DFT results

Calculations on the (0 1 0) facet of Cd4S3Se in Cm, #8 (10.6 Å thick film) with DFT-PBE yield a mean distance to the closest neighbouring atom of 2.532 Å, a slab thickness between the outermost nuclei of 9.072 Å and a shortest interatomic distance of 2.458 Å.
With DFT (LDA), we obtain for Ta3Mo in P4/mmm, #123 a computed band gap of 0.00 eV.
Calculations on the (10-10) facet of HfNb2Zr3C3N3 in P31m, #157 (9.5 Å thick film) with DFT-r2SCAN yield a vacuum work function of 3.55 eV.
With DFT (LDA), we obtain for a neutral O_i center in TaMo3S8 in Pmm2, #25 (relative to the pure elements, supercell of 24 atoms) (remark: doubtful: it includes the strain energy of another functional's geometry) a formation enthalpy of -0.75 eV.